DFT results

r2SCAN on HSE06 geometries gives a complex of Hf on the In site and a native O interstitial (Hf_In–Oᵢ) in monoclinic InGaZnO₄ (space group No. 10) (Ga and Zn ordered in rows, charge +2, spin 1/2, on the In site with 6 O at a mean 2.19 Å, about Cs symmetry, nucleus: O with 1 O at 1.32 Å, 1 Ga at 2.22 Å and 1 Hf at 2.30 Å, part of the defect and with the most spin) (remark: in a test radical the isotropic part was over 25% off the all-electron value) an isotropic ¹⁷O HFCC of -62.6 MHz and an anisotropic part b of the ¹⁷O hyperfine interaction (A∥ = a_iso + 2b) of -83.0 MHz. r2SCAN+rVV10 predicts that the band of the symmetric B-Cl stretch of Cl bonded to B (mixed with the motion of the slab's own bonds; Si-B stretch of B bonded to two Cl and Si; one mode per cell) at the reacting site after the step Si-H* + BCl3 → Si-BCl2* + HCl on Si(100)-(2×1), with one H on each dimer atom (1.2 nm² cell) (remark: the product may have lower forms; less sure, as it couples to atoms that were held) has a share of the assigned vibration in the band of 32 %. DD-RSH-CAM predicts that W on the Ge site (W_Ge) in cristobalite-like GeSe₂ (space group No. 122) (remark: spin-orbit coupling matters here, and is left out; less sure for a partly filled d or f shell) has an E(+1/0) - E_VBM of 1.21 eV, an E_CBM - E(+1/0) of 1.66 eV, an E(0/−2) - E_VBM of 2.01 eV and an E_CBM - E(0/−2) of 0.86 eV. optB88-vdW//r2SCAN+rVV10 gives an inhibitor layer of butanal (bound by butanal → C4H7O* + ½ H2) on clean (0001) surface of ruthenium (1.57 nm² cell) (remark: r2SCAN+rVV10 missed its lab check on layers' densities and losses) a reaction energy per added molecule from 3.8 to 4.4 per nm² of -0.18 eV. RPBE//rev-vdW-DF2 predicts that an adsorbed 1,5-COD layer on Ir(111) (1.03 nm² cell, cod: 1,5-cyclooctadiene) (remark: not checked against measurements; at best metastable in rev-vdW-DF2; a forced packing, past saturation) has an adsorption energy per adsorbate averaged over the adlayer, 4.8 per square nanometre, negative if bound of 3.45 eV. r²SCAN predicts that Ru segregated to the coincidence interface between Cu(001) and TiN(001) (one solute atom per 0.83 nm², matched at 13:9 surface cells, rotated by 33.7°, TiN strained by 1.5% and 1.5%) (remark: this method missed its lab check; an idealized interface, with no sites tried inside the TiN) has a Rice-Wang embrittlement energy per solute atom, signed negative for embrittlers and positive for cohesion enhancers, solute ending up on the TiN fracture surface of 2.86 eV and a ΔW_sep (solute on the TiN fracture surface) of 0.55 J/m^2. harmonic transition-state theory on RPBE//rev-vdW-DF2 gives bond scission in CHC(CH)N* yielding CHCCH* + N* on Si-terminated CoSi₂(111) after adsorption of an additional 16.1 Si atoms nm⁻² (1.12 nm² cell) a log10 of the rate constant of the forward reaction in s⁻¹ at 200 °C of 3.2, a log10 of the rate constant of the forward reaction in s⁻¹ at 300 °C of 5.0 and a log10 of the rate constant of the forward reaction in s⁻¹ at 400 °C of 6.3. r2SCAN+rVV10//rev-vdW-DF2 gives dissociation of adsorbed CCCCC into adsorbed CCCC and adsorbed C on the Si-terminated (112) surface of tetragonal MoSi₂ (remark: not checked against measurements; the surface itself rearranges) a reaction energy E_rxn, non-interacting separate adsorbates of 0.96 eV. transition-state theory on optB88-vdW//r2SCAN+rVV10 predicts that the reaction HfCp(NMe2)3 → C11H22HfN3* + H* (by C-H scission; HfCp(NMe2)3 = (cyclopentadienyl)tris(dimethylamido)hafnium) at a full inhibitor layer of bis(dimethylamino)dimethylsilane (bound by SiMe2(NMe2)2 → SiC4H12N* + C2H6N*; 1.3 per nm²), less one molecule per cell, on clean (110) surface of tungsten (1.48 nm² cell, gas at 10 Pa) (remark: not checked against measurements; an unconfirmed saddle; assumes that the H is carried off; with estimated vibrations) has a log₁₀ of the net reaction rate per surface site (s⁻¹) at 150 °C, side reactions ignored of 4.1, a log₁₀ of the net reaction rate per surface site (s⁻¹) at 250 °C, side reactions ignored of 4.1 and a log₁₀ of the net reaction rate per surface site (s⁻¹) at 350 °C, side reactions ignored of 3.8. LC-ωPBE-D3(BJ)/SMD//B3LYP-D4 predicts that the aqueous cleavage of the Si-N bond of SiF3-N(SiH3)2 (a cluster model of silicon nitride) by water (helped by NH4⁺) (3 further explicit waters, etchant at 1 mol/L, associative path) (remark: this method missed its lab check) has a reactant-complex free energy at 25 °C, referenced to the free reactants of 32.2 kJ mol⁻¹, a first transition-state free energy referenced to the reactants at infinite separation (silicon–oxygen bond formation, 25 °C) of 41.3 kJ mol⁻¹, a free-energy difference at 25 °C (first intermediate, an adduct, minus separated reactants) of 12.8 kJ mol⁻¹, a relative free energy at 25 °C of the adduct formed as the second intermediate, with the sum of the isolated reactants set to zero of 12.5 kJ mol⁻¹, a Gibbs free energy of TS3 (H transfer) relative to the separated reactants at 25 °C of 35.4 kJ mol⁻¹ and a Gibbs free energy of the third intermediate (adduct) relative to the separated reactants at 25 °C of 13.4 kJ mol⁻¹. rev-vdW-DF2 gives adsorbed SiF on the (110) surface of molybdenum (1.12 nm² cell) a φ (coverage 8.9 nm⁻²) of 6.32 eV, a Δq_Bader per adsorbate (mean, negative for electron gain) at 8.9 nm⁻² of -0.14 e, a φ (coverage 10.7 nm⁻²) of 6.40 eV, a Δq_Bader per adsorbate (mean, negative for electron gain) at 10.7 nm⁻² of -0.12 e, a φ (coverage 12.5 nm⁻²) of 6.48 eV and a Δq_Bader per adsorbate (mean, negative for electron gain) at 12.5 nm⁻² of -0.11 e. r2SCAN+rVV10 gives the removal of one surface atom as H2O(g) on hydroxylated α-Al2O3(0001), with 15.3 bridging OH per nm², after adsorbing 5.8 HCl per nm² (1.37 nm² cell) (remark: not checked against measurements; an upper bound) a lowest-energy removal cost among the sites examined, any ligands taken off the surface of 1.39 eV. ωB97M-V/SMD//B3LYP-D4 gives aqueous GeF3-SiH3 (before any attack on the bond shown by the dash) a Wiberg index of the scissile Ge–Si bond to the leaving group of 0.89, a charge of the central Ge in Knizia's intrinsic atomic orbital scheme of 1.50 e, an IAO charge q(Si) of the leaving atom of 0.50 e, a HOMO energy of -11.655 eV and an ε_LUMO (orbital may be diffuse) of 0.528 eV. r2SCAN+rVV10 predicts that a polar Pca2_1 HfO₂(001) slab between two RhAl(110) electrodes held at the same potential (8 cation planes thick, CsCl-type RhAl strained to fit the film, abrupt single-domain model, polarization counted from cubic fluorite, planes counted from the interface that the polarization points away from) (remark: not checked against measurements) has an out-of-plane polar cation–anion displacement in cation layer 2 of 0.30 angstrom, an out-of-plane polar cation–anion displacement in cation layer 3 of 0.31 angstrom, an out-of-plane polar cation–anion displacement in cation layer 4 of 0.31 angstrom, an out-of-plane polar cation–anion displacement in cation layer 5 of 0.32 angstrom, an out-of-plane polar cation–anion displacement in cation layer 6 of 0.32 angstrom and an out-of-plane polar cation–anion displacement in cation layer 7 of 0.33 angstrom. ωB97M-V//ωB97X-D3(BJ) gives the gas-phase dissociation RhCp(CO)(PH3)⁻ → Rh(CO)(PH3) + Cp⁻ (remark: not checked against measurements) a D(0 K) of 1.81 eV. ωB97X-D3(BJ) predicts that the prereaction complex for gas-phase formation of MoO(OOSi(OSiH₃)₃)F₃ and HF from MoOF₄ and Si(OOH)(OSiH₃)₃ (singlet; second reactant: a molecular model of a hydroperoxide; surface modeled: silica) has a H-F bond distance (bond that forms during the reaction) of 1.99 angstrom and a H-F MBO (bond formed on reaction) of 0.03.